Formula, Symmetry, System, Functional, Remark, Result, measured
SnO2, P42/nmc, "(100) surface, 7.2 Å film", r2SCAN, -, electron affinity χ 6.27 eV, SnO2 (P42/mnm): electron affinity = 4.45 eV
fcc Pa, -, -, r2SCAN, -, average DOS within approximately ±0.4 eV of the Fermi level 1.702 states/eV per atom, -
aluminum gallium arsenide (AlGa5As6), Cm, -, PET-OMat-S (machine-learned potential), without LO-TO splitting, ω_max(Γ) 339 cm⁻¹, -
CoAg intermetallic, P4/mmm, -, MACE-MPA-0 (machine-learned potential), -, volume 14.6 Å³ per atom, -
copper tin oxide (CuSnO2), P4mm, "sheet, 2 ML", PBE+D3, doubtful, average DOS within approximately ±0.2 eV of the Fermi level 0.329 states/eV per atom, -
niobium tungsten silicide (NbWSi4), C2/m, -, PBE, -, E_form -0.41 eV atom⁻¹, -
LaMnAs, P4/nmm, -, PBE, doubtful: it includes the strain energy of another functional's geometry, E_form -0.61 eV atom⁻¹, -
TiO2, Pnma, "(010) surface, 5.6 Å film", PBEsol, -, electron affinity χ 4.37 eV, TiO2 (phase not stated): electron affinity = 4.1 eV (from conduction band minimum versus vacuum)
AlAsGa3P3, R3m, -, PBEsol, doubtful, low-frequency dielectric constant 12.6, -
B1 CZr, -, "Ti_Zr, 1-in-16 replacement", PBEsol, -, substitution energy 0.59 eV, -
hafnium titanium sulfide (HfTiS4), C2/c, -, r2SCAN+D3(BJ), -, directional harmonic mean hole mass ⟨1/mh*⟩⁻¹ 0.646 mₑ, -
HfMoS2Te2, P3m1, -, PBE+D3(BJ), -, volume 22.4 Å³ per atom, -
L21 MnNi2Sn(110) slab, -, 6.4 Å thick film, PBE, -, surface energy 1.24 J/m², -
tin hafnium germanide (SnHfGe2), R3m, "(11-20) surface, 17.4 Å thick film", PET-OMat-S (machine-learned potential), "doubtful: the cells may differ in a second way, such as a distortion that only some of them made, so their differences needn't come from the stated change", surface energy -0.95 J/m², -
YTaO4, I-4m2, "neutral O vacancy (next to 1 Ta and 2 Y), 30-atom cell, from the pure elements", revTPSS, doubtful: it includes the strain energy of another functional's geometry, formation enthalpy 6.35 eV, -
Ge5Si4Sn, Cm, "neutral V_Ge (site 2 of 5), supercell of 30 atoms", GFN1-xTB (tight binding), -, average DOS within approximately ±0.4 eV of the Fermi level 0.310 states/eV per atom, -